First-principles data

Q: What does DFT-PBE give for cubic EuMg [#221]?
A: The E_form is -0.12 eV per atom.

Q: What does DFT-r2SCAN give for orthorhombic CsNiAs [#62]?
A: The cell volume per atom is 30.7 Å^3/atom.

Task: estimate the DFT-r2SCAN result for orthorhombic Ra2PbO4 [#55].
Answer: computed smallest direct band-gap energy Eg,dir 1.68 eV

Q: What does r2SCAN+rVV10 give for monoclinic Tl2PdI4Cl2 [#7]?
A: The cell volume per atom is 32.6 Å^3/atom.